Relaxed structures from a DFT study of a neutral Al atom on Si's site in clean Si(001)-2×1, strained by −3.0% in its plane

They can include metastable forms and reference structures, such as a clean host or a free molecule. Learned potentials proposed many of the starting structures, and made any amorphous part.

A slab (AlH32Si223, net moment 1 μB), relaxed in r2SCAN+rVV10 with the first 64 atoms held:
256
Lattice="14.9135 0 0 0 14.9135 0 0 0 32.5" pbc="T T F"
H 1.111 1.864 6
H 2.618 1.864 6
H 4.839 1.864 6
H 6.346 1.864 6
H 8.568 1.864 6
H 10.074 1.864 6
H 12.296 1.864 6
H 13.803 1.864 6
H 1.111 5.593 6
H 2.618 5.593 6
H 4.839 5.593 6
H 6.346 5.593 6
H 8.568 5.593 6
H 10.074 5.593 6
H 12.296 5.593 6
H 13.803 5.593 6
H 1.111 9.321 6
H 2.618 9.321 6
H 4.839 9.321 6
H 6.346 9.321 6
H 8.568 9.321 6
H 10.074 9.321 6
H 12.296 9.321 6
H 13.803 9.321 6
H 1.111 13.049 6
H 2.618 13.049 6
H 4.839 13.049 6
H 6.346 13.049 6
H 8.568 13.049 6
H 10.074 13.049 6
H 12.296 13.049 6
H 13.803 13.049 6
Si 0 1.864 6.993
Si 3.728 1.864 6.993
Si 7.457 1.864 6.993
Si 11.185 1.864 6.993
Si 0 5.593 6.993
Si 3.728 5.593 6.993
Si 7.457 5.593 6.993
Si 11.185 5.593 6.993
Si 0 9.321 6.993
Si 3.728 9.321 6.993
Si 7.457 9.321 6.993
Si 11.185 9.321 6.993
Si 0 13.049 6.993
Si 3.728 13.049 6.993
Si 7.457 13.049 6.993
Si 11.185 13.049 6.993
Si 0 0 8.38
Si 3.728 0 8.38
Si 7.457 0 8.38
Si 11.185 0 8.38
Si 0 3.728 8.38
Si 3.728 3.728 8.38
Si 7.457 3.728 8.38
Si 11.185 3.728 8.38
Si 0 7.457 8.38
Si 3.728 7.457 8.38
Si 7.457 7.457 8.38
Si 11.185 7.457 8.38
Si 0 11.185 8.38
Si 3.728 11.185 8.38
Si 7.457 11.185 8.38
Si 11.185 11.185 8.38
Si 5.593 0 9.771
Si 9.321 0 9.764
Si 13.049 0 9.771
Si 1.864 3.729 9.765
Si 5.593 3.729 9.771
Si 9.321 3.729 9.764
Si 13.049 3.729 9.771
Si 1.864 7.455 9.764
Si 5.593 7.456 9.771
Si 9.321 7.456 9.764
Si 13.049 7.457 9.771
Si 1.865 11.187 9.765
Si 5.593 11.185 9.771
Si 9.321 11.185 9.764
Si 13.049 11.185 9.771
Si 1.864 14.912 9.766
Si 1.865 1.864 11.148
Si 9.321 1.865 11.149
Si 9.32 5.593 11.15
Si 1.866 9.32 11.148
Si 9.321 9.32 11.149
Si 9.32 13.049 11.15
Si 5.594 1.865 11.161
Si 13.048 1.865 11.162
Si 1.864 5.592 11.153
Si 5.593 5.593 11.163
Si 13.048 5.593 11.164
Si 5.594 9.32 11.162
Si 13.048 9.321 11.163
Si 1.864 13.049 11.155
Si 5.593 13.049 11.163
Si 13.047 13.049 11.162
Si 0.007 1.865 12.542
Si 3.722 1.866 12.542
Si 7.465 1.866 12.545
Si 11.176 1.865 12.545
Si 0.006 5.592 12.547
Si 3.722 5.593 12.547
Si 7.465 5.593 12.547
Si 11.176 5.592 12.546
Si 0.009 9.319 12.541
Si 3.723 9.32 12.542
Si 7.466 9.32 12.545
Si 11.176 9.32 12.545
Si 0.003 13.048 12.547
Si 7.465 13.049 12.547
Si 11.176 13.049 12.545
Si 3.725 13.05 12.549
Si 0.014 0.002 13.932
Si 3.726 0.006 13.934
Si 7.475 0.002 13.935
Si 11.174 0.001 13.933
Si 0.006 3.726 13.935
Si 3.714 3.727 13.935
Si 7.467 3.729 13.936
Si 11.165 3.728 13.936
Si 0.015 7.459 13.935
Si 3.722 7.459 13.934
Si 7.475 7.457 13.937
Si 11.173 7.456 13.936
Si 0.006 11.18 13.933
Si 3.716 11.181 13.935
Si 7.467 11.183 13.934
Si 11.165 11.184 13.934
Si 1.871 0.003 15.339
Si 5.604 0.011 15.304
Si 13.05 0.001 15.297
Si 1.859 3.728 15.345
Si 5.59 3.73 15.302
Si 13.041 3.723 15.3
Si 1.87 7.46 15.345
Si 5.599 7.46 15.301
Si 13.051 7.454 15.299
Si 1.86 11.185 15.342
Si 5.592 11.182 15.302
Si 13.04 11.17 15.298
Si 9.326 0.003 15.351
Si 9.315 3.73 15.354
Si 9.325 7.455 15.355
Si 9.314 11.181 15.352
Si 1.863 1.862 16.741
Si 5.606 1.874 16.693
Si 13.035 1.862 16.685
Si 1.865 5.594 16.74
Si 5.592 5.596 16.679
Si 13.048 5.589 16.676
Si 1.858 9.325 16.743
Si 5.6 9.32 16.689
Si 13.028 9.31 16.69
Si 9.322 13.049 16.745
Si 13.061 13.041 16.662
Si 1.875 13.053 16.734
Si 5.596 13.053 16.672
Si 9.32 1.866 16.756
Si 9.318 5.592 16.756
Si 9.317 9.319 16.757
Si 3.762 1.875 18.096
Si 7.436 1.882 18.131
Si 11.209 1.865 18.122
Si 14.874 1.852 18.091
Si 3.76 5.603 18.098
Si 7.416 5.599 18.11
Si 11.223 5.583 18.104
Si 14.881 5.586 18.094
Si 3.759 9.34 18.095
Si 7.427 9.314 18.125
Si 11.201 9.296 18.132
Si 14.868 9.312 18.095
Si 11.234 13.032 18.08
Si 14.893 13.044 18.083
Si 3.769 13.065 18.096
Si 7.421 13.06 18.097
Si 3.778 0.015 19.488
Si 7.386 0.001 19.501
Si 3.801 3.737 19.483
Si 11.251 3.738 19.516
Si 14.878 3.715 19.474
Si 7.434 3.757 19.526
Si 7.376 7.447 19.523
Si 11.179 7.42 19.527
Si 14.819 7.448 19.483
Si 3.747 7.477 19.475
Si 3.809 11.206 19.488
Si 7.423 11.198 19.488
Si 11.268 11.184 19.49
Si 14.89 11.183 19.471
Si 11.234 14.884 19.474
Si 14.852 14.899 19.479
Si 1.855 0.008 20.763
Si 1.879 3.722 20.759
Si 9.352 3.766 20.833
Si 1.825 7.469 20.757
Si 1.89 11.186 20.764
Si 9.346 11.191 20.766
Si 9.319 14.868 20.758
Si 9.268 7.348 20.851
Si 5.573 0.033 20.995
Si 5.604 3.75 20.98
Si 13.088 3.711 20.978
Si 13.009 7.431 20.982
Si 5.534 7.476 20.978
Si 5.623 11.222 20.982
Si 13.096 11.183 20.965
Si 13.037 14.884 20.962
Si 9.35 1.833 22.076
Si 1.886 1.866 22.144
Si 1.8 5.597 22.105
Si 1.868 9.324 22.142
Si 9.345 9.293 22.08
Si 1.873 13.054 22.122
Si 9.327 13.03 22.188
Si 13.086 1.828 22.378
Si 5.62 1.903 22.421
Si 5.511 5.617 22.384
Si 9.264 5.553 22.372
Si 13.053 5.566 22.415
Si 13.081 9.314 22.372
Si 5.567 9.354 22.391
Si 13.062 13.034 22.406
Si 5.605 13.084 22.42
Si 7.63 1.861 23.633
Si 11.119 1.876 23.623
Si 3.558 5.496 23.639
Si 7.566 9.424 23.601
Si 11.114 9.387 23.612
Si 0.107 1.73 23.697
Si 3.66 2.015 23.712
Si 0.077 5.701 23.695
Si 0.093 9.195 23.702
Si 3.635 9.466 23.717
Si 11.129 12.865 23.736
Si 3.636 12.962 23.688
Si 0.109 13.16 23.686
Si 11.177 5.363 23.792
Si 7.531 13.303 23.762
Al 7.274 5.744 24.014
Si 2.743 0.034 24.443
Si 0.99 3.721 24.437
Si 2.709 7.481 24.43
Si 0.999 11.177 24.441
Si 8.519 11.354 24.408
Si 10.189 14.842 24.432
Si 8.493 3.808 24.546
Si 10.36 7.391 24.455
Si 8.149 7.701 25.048
Si 8.006 0.147 25.242
Si 10.72 3.564 25.218
Si 3.187 3.774 25.221
Si 0.515 7.448 25.234
Si 10.694 11.094 25.231
Si 3.196 11.22 25.236
Si 0.544 14.902 25.234

A slab (AlH32Si223, net moment 1 μB), relaxed in r2SCAN+rVV10 with the first 64 atoms held:
256
Lattice="14.9135 0 0 0 14.9135 0 0 0 32.5" pbc="T T F"
H 1.111 1.864 6
H 2.618 1.864 6
H 4.839 1.864 6
H 6.346 1.864 6
H 8.568 1.864 6
H 10.074 1.864 6
H 12.296 1.864 6
H 13.803 1.864 6
H 1.111 5.593 6
H 2.618 5.593 6
H 4.839 5.593 6
H 6.346 5.593 6
H 8.568 5.593 6
H 10.074 5.593 6
H 12.296 5.593 6
H 13.803 5.593 6
H 1.111 9.321 6
H 2.618 9.321 6
H 4.839 9.321 6
H 6.346 9.321 6
H 8.568 9.321 6
H 10.074 9.321 6
H 12.296 9.321 6
H 13.803 9.321 6
H 1.111 13.049 6
H 2.618 13.049 6
H 4.839 13.049 6
H 6.346 13.049 6
H 8.568 13.049 6
H 10.074 13.049 6
H 12.296 13.049 6
H 13.803 13.049 6
Si 0 1.864 6.993
Si 3.728 1.864 6.993
Si 7.457 1.864 6.993
Si 11.185 1.864 6.993
Si 0 5.593 6.993
Si 3.728 5.593 6.993
Si 7.457 5.593 6.993
Si 11.185 5.593 6.993
Si 0 9.321 6.993
Si 3.728 9.321 6.993
Si 7.457 9.321 6.993
Si 11.185 9.321 6.993
Si 0 13.049 6.993
Si 3.728 13.049 6.993
Si 7.457 13.049 6.993
Si 11.185 13.049 6.993
Si 0 0 8.38
Si 3.728 0 8.38
Si 7.457 0 8.38
Si 11.185 0 8.38
Si 0 3.728 8.38
Si 3.728 3.728 8.38
Si 7.457 3.728 8.38
Si 11.185 3.728 8.38
Si 0 7.457 8.38
Si 3.728 7.457 8.38
Si 7.457 7.457 8.38
Si 11.185 7.457 8.38
Si 0 11.185 8.38
Si 3.728 11.185 8.38
Si 7.457 11.185 8.38
Si 11.185 11.185 8.38
Si 1.865 -0.001 9.764
Si 5.593 -0.001 9.771
Si 9.321 0 9.764
Si 13.049 -0.001 9.771
Si 1.864 3.73 9.764
Si 5.593 3.729 9.771
Si 9.321 3.729 9.764
Si 13.049 3.728 9.771
Si 1.864 7.456 9.765
Si 5.593 7.456 9.772
Si 9.321 7.457 9.764
Si 13.049 7.456 9.772
Si 1.864 11.188 9.767
Si 5.593 11.185 9.771
Si 9.321 11.185 9.765
Si 13.049 11.184 9.771
Si 1.865 1.865 11.147
Si 9.321 1.865 11.148
Si 9.321 5.592 11.15
Si 1.864 9.321 11.149
Si 9.321 9.321 11.149
Si 9.32 13.05 11.15
Si 5.594 1.865 11.161
Si 13.048 1.864 11.161
Si 1.864 5.593 11.153
Si 5.593 5.592 11.164
Si 13.048 5.591 11.164
Si 5.594 9.32 11.162
Si 13.048 9.32 11.162
Si 5.594 13.049 11.163
Si 13.048 13.048 11.163
Si 1.864 13.052 11.156
Si 0.007 1.865 12.539
Si 3.722 1.865 12.541
Si 7.465 1.865 12.544
Si 11.176 1.867 12.544
Si 0.005 5.59 12.548
Si 3.722 5.591 12.547
Si 7.465 5.591 12.547
Si 11.176 5.593 12.546
Si 0.007 9.32 12.543
Si 3.722 9.32 12.543
Si 7.465 9.32 12.546
Si 11.177 9.321 12.545
Si 3.725 13.049 12.549
Si 7.465 13.049 12.547
Si 0.003 13.052 12.549
Si 11.176 13.051 12.546
Si 3.718 0.005 13.933
Si 7.467 0.002 13.934
Si 11.165 0.004 13.935
Si 14.912 0.007 13.934
Si 0.015 3.722 13.934
Si 3.721 3.724 13.935
Si 7.475 3.726 13.937
Si 11.174 3.729 13.936
Si 0.005 7.457 13.934
Si 3.714 7.457 13.934
Si 7.467 7.455 13.935
Si 11.166 7.457 13.935
Si 0.02 11.183 13.933
Si 3.723 11.181 13.935
Si 7.477 11.183 13.935
Si 11.176 11.187 13.933
Si 5.594 0.009 15.303
Si 13.034 0.024 15.306
Si 1.869 3.717 15.346
Si 5.599 3.723 15.301
Si 13.052 3.729 15.299
Si 1.859 7.451 15.343
Si 5.59 7.455 15.3
Si 13.04 7.463 15.3
Si 1.872 11.176 15.348
Si 5.601 11.178 15.3
Si 13.055 11.193 15.294
Si 1.857 14.906 15.333
Si 9.315 0.006 15.352
Si 9.325 3.728 15.355
Si 9.315 7.455 15.352
Si 9.328 11.184 15.352
Si 1.857 1.846 16.738
Si 5.605 1.868 16.696
Si 13.017 1.884 16.706
Si 1.864 5.584 16.738
Si 5.591 5.588 16.677
Si 13.05 5.593 16.674
Si 1.869 9.31 16.746
Si 5.605 9.315 16.686
Si 13.045 9.331 16.677
Si 1.871 13.047 16.735
Si 5.593 13.05 16.668
Si 9.323 13.053 16.745
Si 13.059 13.064 16.664
Si 9.318 1.867 16.761
Si 9.317 5.592 16.754
Si 9.323 9.319 16.752
Si 3.756 1.826 18.091
Si 7.434 1.878 18.135
Si 14.87 1.859 18.092
Si 3.758 5.568 18.095
Si 7.415 5.586 18.107
Si 11.224 5.598 18.1
Si 14.882 5.59 18.093
Si 3.771 9.29 18.1
Si 7.434 9.31 18.119
Si 11.221 9.337 18.109
Si 14.877 9.323 18.094
Si 3.766 13.035 18.094
Si 7.418 13.048 18.091
Si 11.233 13.079 18.084
Si 14.889 13.058 18.088
Si 11.187 1.905 18.156
Si 11.26 0.009 19.505
Si 14.879 0 19.487
Si 3.737 3.687 19.464
Si 7.376 3.749 19.536
Si 14.825 3.721 19.475
Si 3.821 7.423 19.491
Si 7.437 7.438 19.509
Si 11.282 7.46 19.484
Si 14.888 7.457 19.478
Si 3.768 11.164 19.47
Si 7.382 11.191 19.488
Si 11.23 11.225 19.473
Si 14.852 11.195 19.472
Si 3.813 14.885 19.501
Si 7.422 14.902 19.493
Si 11.154 3.789 19.558
Si 9.337 0.033 20.78
Si 1.825 3.707 20.757
Si 1.894 7.454 20.76
Si 9.378 7.473 20.773
Si 1.853 11.174 20.757
Si 9.31 11.282 20.752
Si 1.887 14.911 20.77
Si 9.242 3.897 20.906
Si 13.083 0.002 20.989
Si 5.518 3.674 20.966
Si 13.017 3.722 20.968
Si 5.628 7.39 20.993
Si 13.093 7.45 20.979
Si 5.56 11.149 20.969
Si 13.039 11.212 20.954
Si 5.631 14.87 20.999
Si 9.333 9.387 22.038
Si 9.312 1.925 22.103
Si 1.841 5.58 22.106
Si 1.888 9.315 22.138
Si 1.868 13.038 22.12
Si 1.865 1.857 22.151
Si 9.31 13.102 22.205
Si 5.596 1.821 22.417
Si 13.05 1.872 22.405
Si 5.573 5.503 22.398
Si 13.102 5.572 22.396
Si 9.295 5.799 22.382
Si 5.593 9.275 22.377
Si 13.114 9.344 22.355
Si 5.601 12.991 22.417
Si 13.053 13.05 22.415
Si 11.07 1.795 23.647
Si 3.605 5.659 23.639
Si 7.598 9.276 23.565
Si 11.134 9.356 23.565
Si 3.644 1.705 23.716
Si 7.59 1.791 23.664
Si 0.085 1.985 23.712
Si 0.114 5.463 23.694
Si 3.663 9.161 23.706
Si 0.116 9.448 23.699
Si 0.106 12.929 23.686
Si 3.632 13.122 23.682
Si 11.118 13.217 23.746
Si 11.217 5.625 23.757
Si 7.511 12.746 23.777
Al 7.327 5.092 24.032
Si 0.995 0 24.442
Si 2.726 3.687 24.439
Si 8.255 7.216 24.402
Si 1.005 7.453 24.427
Si 2.742 11.138 24.441
Si 10.158 11.248 24.44
Si 8.477 14.712 24.401
Si 10.126 3.718 24.488
Si 10.518 7.525 24.85
Si 10.652 0.066 25.234
Si 0.532 3.726 25.247
Si 3.204 7.394 25.205
Si 7.977 10.951 25.225
Si 0.543 11.189 25.238
Si 3.193 14.864 25.23
Si 8.06 3.306 25.451

A slab (AlH32Si223, net moment 1 μB), relaxed in r2SCAN+rVV10 with the first 64 atoms held:
256
Lattice="14.9135 0 0 0 14.9135 0 0 0 32.5" pbc="T T F"
H 1.111 1.864 6
H 2.618 1.864 6
H 4.839 1.864 6
H 6.346 1.864 6
H 8.568 1.864 6
H 10.074 1.864 6
H 12.296 1.864 6
H 13.803 1.864 6
H 1.111 5.593 6
H 2.618 5.593 6
H 4.839 5.593 6
H 6.346 5.593 6
H 8.568 5.593 6
H 10.074 5.593 6
H 12.296 5.593 6
H 13.803 5.593 6
H 1.111 9.321 6
H 2.618 9.321 6
H 4.839 9.321 6
H 6.346 9.321 6
H 8.568 9.321 6
H 10.074 9.321 6
H 12.296 9.321 6
H 13.803 9.321 6
H 1.111 13.049 6
H 2.618 13.049 6
H 4.839 13.049 6
H 6.346 13.049 6
H 8.568 13.049 6
H 10.074 13.049 6
H 12.296 13.049 6
H 13.803 13.049 6
Si 0 1.864 6.993
Si 3.728 1.864 6.993
Si 7.457 1.864 6.993
Si 11.185 1.864 6.993
Si 0 5.593 6.993
Si 3.728 5.593 6.993
Si 7.457 5.593 6.993
Si 11.185 5.593 6.993
Si 0 9.321 6.993
Si 3.728 9.321 6.993
Si 7.457 9.321 6.993
Si 11.185 9.321 6.993
Si 0 13.049 6.993
Si 3.728 13.049 6.993
Si 7.457 13.049 6.993
Si 11.185 13.049 6.993
Si 0 0 8.38
Si 3.728 0 8.38
Si 7.457 0 8.38
Si 11.185 0 8.38
Si 0 3.728 8.38
Si 3.728 3.728 8.38
Si 7.457 3.728 8.38
Si 11.185 3.728 8.38
Si 0 7.457 8.38
Si 3.728 7.457 8.38
Si 7.457 7.457 8.38
Si 11.185 7.457 8.38
Si 0 11.185 8.38
Si 3.728 11.185 8.38
Si 7.457 11.185 8.38
Si 11.185 11.185 8.38
Si 5.593 0 9.771
Si 9.321 0 9.764
Si 13.049 0.001 9.771
Si 1.864 3.729 9.765
Si 5.593 3.729 9.771
Si 9.321 3.729 9.764
Si 13.049 3.729 9.772
Si 1.864 7.456 9.764
Si 5.593 7.456 9.771
Si 9.321 7.456 9.764
Si 13.049 7.456 9.771
Si 1.864 11.186 9.765
Si 5.593 11.185 9.771
Si 9.321 11.185 9.764
Si 13.049 11.185 9.771
Si 1.864 14.912 9.766
Si 1.865 1.865 11.15
Si 9.321 1.865 11.149
Si 9.321 5.593 11.149
Si 1.865 9.32 11.149
Si 9.321 9.32 11.149
Si 9.32 13.049 11.149
Si 5.594 1.865 11.162
Si 13.049 1.865 11.163
Si 1.864 5.593 11.151
Si 5.593 5.593 11.163
Si 13.048 5.593 11.163
Si 5.594 9.32 11.161
Si 13.048 9.32 11.162
Si 1.863 13.048 11.155
Si 5.593 13.05 11.163
Si 13.047 13.05 11.162
Si 0.008 1.866 12.545
Si 3.723 1.866 12.544
Si 7.466 1.865 12.546
Si 11.177 1.866 12.546
Si 0.006 5.594 12.546
Si 3.722 5.594 12.545
Si 7.465 5.593 12.546
Si 11.176 5.594 12.546
Si 0.007 9.319 12.542
Si 3.723 9.319 12.543
Si 7.465 9.319 12.544
Si 11.176 9.319 12.545
Si 0.002 13.047 12.547
Si 7.465 13.048 12.547
Si 11.175 13.049 12.545
Si 3.724 13.05 12.548
Si 0.01 0.001 13.933
Si 3.718 0.004 13.935
Si 7.469 0.001 13.934
Si 11.167 0 13.934
Si 0.014 3.73 13.936
Si 3.721 3.73 13.933
Si 7.476 3.729 13.936
Si 11.174 3.73 13.935
Si 0.007 7.458 13.935
Si 3.714 7.458 13.936
Si 7.467 7.456 13.936
Si 11.165 7.457 13.937
Si 0.007 11.179 13.934
Si 3.724 11.182 13.932
Si 7.475 11.182 13.935
Si 11.172 11.184 13.933
Si 1.863 0.003 15.344
Si 5.595 0.003 15.302
Si 13.045 0.003 15.295
Si 1.87 3.734 15.345
Si 5.599 3.729 15.299
Si 13.05 3.731 15.301
Si 1.86 7.461 15.346
Si 5.591 7.455 15.302
Si 13.042 7.457 15.299
Si 1.867 11.188 15.335
Si 5.601 11.176 15.301
Si 13.044 11.172 15.302
Si 9.317 0.002 15.351
Si 9.326 3.731 15.354
Si 9.314 7.455 15.355
Si 9.325 11.18 15.351
Si 1.863 1.869 16.741
Si 5.603 1.869 16.684
Si 13.042 1.866 16.679
Si 1.864 5.598 16.745
Si 5.596 5.591 16.682
Si 13.044 5.596 16.682
Si 1.856 9.331 16.737
Si 5.597 9.314 16.689
Si 13.022 9.309 16.695
Si 1.877 13.048 16.736
Si 5.6 13.045 16.672
Si 9.325 13.047 16.745
Si 13.06 13.046 16.664
Si 9.324 1.866 16.752
Si 9.32 5.593 16.758
Si 9.315 9.318 16.757
Si 3.764 1.866 18.092
Si 7.432 1.876 18.115
Si 11.219 1.872 18.113
Si 14.875 1.872 18.093
Si 3.763 5.604 18.099
Si 7.42 5.589 18.114
Si 11.219 5.598 18.115
Si 14.877 5.597 18.098
Si 3.753 9.334 18.091
Si 7.425 9.31 18.124
Si 11.194 9.29 18.138
Si 14.869 9.332 18.09
Si 3.773 13.045 18.096
Si 7.425 13.039 18.099
Si 11.234 13.045 18.084
Si 14.892 13.051 18.084
Si 3.812 -0.001 19.477
Si 14.898 0.001 19.469
Si 3.758 3.731 19.475
Si 7.399 3.736 19.522
Si 11.211 3.74 19.507
Si 14.825 3.733 19.487
Si 7.414 7.441 19.519
Si 3.781 7.478 19.479
Si 14.857 7.471 19.473
Si 3.782 11.187 19.496
Si 7.387 11.182 19.503
Si 11.232 11.188 19.48
Si 14.852 11.195 19.481
Si 7.432 14.907 19.479
Si 11.283 14.903 19.477
Si 11.2 7.425 19.559
Si 9.363 14.876 20.746
Si 1.899 0.001 20.761
Si 1.835 3.724 20.756
Si 9.31 3.756 20.829
Si 1.859 7.466 20.756
Si 1.855 11.186 20.766
Si 9.317 11.163 20.766
Si 9.282 7.36 20.886
Si 13.104 -0.001 20.962
Si 5.554 3.742 20.971
Si 13.021 3.744 20.992
Si 5.585 7.49 20.971
Si 13.068 7.471 20.982
Si 5.581 11.183 21.007
Si 13.038 11.203 20.966
Si 5.625 14.909 20.963
Si 9.412 1.83 22.093
Si 1.884 1.865 22.132
Si 1.788 5.594 22.107
Si 1.881 9.322 22.136
Si 9.339 9.305 22.139
Si 9.34 13.03 22.141
Si 1.88 13.051 22.131
Si 5.573 1.865 22.371
Si 13.089 1.856 22.383
Si 9.265 5.503 22.381
Si 5.488 5.621 22.356
Si 13.044 5.621 22.415
Si 5.632 9.324 22.447
Si 13.078 9.349 22.39
Si 5.609 13.065 22.414
Si 13.071 13.059 22.398
Si 7.569 1.878 23.584
Si 3.552 5.725 23.635
Si 3.649 1.747 23.706
Si 11.146 1.764 23.663
Si 0.112 1.983 23.69
Si 0.066 5.48 23.7
Si 3.652 9.2 23.702
Si 11.132 9.257 23.678
Si 0.11 9.448 23.694
Si 7.612 9.493 23.732
Si 0.11 12.936 23.692
Si 7.568 12.968 23.709
Si 3.648 13.168 23.697
Si 11.122 13.181 23.695
Si 11.143 5.723 23.763
Al 7.218 5.74 24.009
Si 1.012 0.005 24.441
Si 2.722 3.731 24.422
Si 0.99 7.457 24.44
Si 2.746 11.183 24.443
Si 10.197 11.221 24.444
Si 8.576 14.907 24.42
Si 8.424 3.803 24.498
Si 8.58 7.585 24.584
Si 10.704 3.712 24.845
Si 10.757 0.027 25.229
Si 0.529 3.729 25.227
Si 3.191 7.442 25.222
Si 10.802 7.539 25.241
Si 0.547 11.193 25.232
Si 3.21 14.911 25.236
Si 8.004 11.247 25.262
